crystal & symmetry & case & functional & remark & result & measured \\
\hline
LuRu$_{2}$Sn & Fm$\bar{3}$m & - & PBEsol & - & elastic constant C44 82.05 GPa; Poisson's ratio (Hill average) 0.312; longitudinal speed of sound in a polycrystal 4.758 km/s; transverse speed of sound in a polycrystal 2.486 km/s; elastic Debye temperature 323.0 K & - \\
NaCl-type barium monotelluride & - & (110) in-plane biaxial strain of +2% & PBE+D3(BJ) & doubtful & mean electron effective mass 0.29 m_e & - \\
AlCu$_{3}$ & P$\bar{6}$m2 & - & RPBE & - & formation energy -0.1 eV/atom & AlCu3 (phase not stated): formation enthalpy = -16.8 kcal/mol (298 K) \\
α-Sn & Fd-3m & -0.5% biaxial strain in the (001) plane & r²SCAN & - & calculated band gap 0.0 eV & unstrained Sn (α, Fd-3m): band gap = 0.0 eV (0 K) \\